Simulation summary

tetragonal Ra₂Cu₂CmNbO₈ [#123] by HSE06 → calculated smallest valence-to-conduction band separation at the same k-point 2.12 eV
hexagonal Cs₆CdO₄ [#186] by r2SCAN+rVV10 → calculated smallest valence-to-conduction band separation at the same k-point 2.21 eV
tetragonal Cs₂CaYbSb₂ [#115] by HSE06 → calculated smallest valence-to-conduction band separation at the same k-point 2.03 eV, calculated electronic band gap Eg with SOC included 1.43 eV, calculated min. direct gap (incl. SOC) 1.45 eV
triclinic C₁₀H₁₅CaNO₉P₂ [#2] by HSE06 → calculated smallest valence-to-conduction band separation at the same k-point 4.63 eV, calculated electronic band gap Eg with SOC included 4.61 eV
monoclinic Co₂P₃O₁₀ [#15] by HSE06 → calculated smallest valence-to-conduction band separation at the same k-point 0.19 eV
tetragonal Cs₂AgCl₇ [#139] by HSE06 → calculated smallest valence-to-conduction band separation at the same k-point 1.76 eV, calculated electronic band gap Eg with SOC included 1.65 eV
AgCrMo2O8 [P-3m1] by HSE06 → calculated smallest valence-to-conduction band separation at the same k-point 4.06 eV
triclinic C₁₂H₂₀N₁₀O₆Zn [#2] by HSE06 → calculated smallest valence-to-conduction band separation at the same k-point 4.63 eV, calculated electronic band gap Eg with SOC included 4.62 eV
rhombohedral BiAsSe₃ [#160] by GW (G0W0 from r2SCAN) → calculated smallest valence-to-conduction band separation at the same k-point 0.71 eV, renormalisation factor Z at the valence-band maximum 0.75, Z factor at the conduction band edge 0.77, calculated electronic band gap Eg with SOC included 0.44 eV, calculated min. direct gap (incl. SOC) 0.44 eV
triclinic C₁₆H₂₈CuN₂O₁₀S₄ [#2] by HSE06 → calculated smallest valence-to-conduction band separation at the same k-point 1.62 eV
monoclinic K₂Sc₂HfS₆ [#12] by r²SCAN → calculated smallest valence-to-conduction band separation at the same k-point 2.56 eV, calculated electronic band gap Eg with SOC included 1.96 eV
In2GeTe6 [C2/c] by HSE06 → calculated smallest valence-to-conduction band separation at the same k-point 1.38 eV, calculated electronic band gap Eg with SOC included 1.25 eV, calculated min. direct gap (incl. SOC) 1.29 eV